Compound & Symmetry & Case & Theory & Remark & Result \\
\hline
CNTi2 & No. 25 & - & PBEsol & - & atomic volume 10 Å³ per atom \\
Mo2SSe3 & - & 2D form, +2.25% biaxial strain in its plane & PBE+rVV10L & doubtful & ionization potential 5.4 eV \\